| Compound | Symmetry | Theory | Result |
|---|---|---|---|
| Sc-Ni-Au-Zn compound Sc4NiAu2Zn | R-3m | r²SCAN | imaginary dielectric function ε_2 (interband only) at 3 eV 7.9; imaginary dielectric function ε_2 (interband only) at 5 eV 8.1 |
| scandium gold germanide (ScAuGe) | Pnma | r²SCAN | resistivity–mean free path product along the worst axis 302 ×10⁻¹⁶ Ω m² |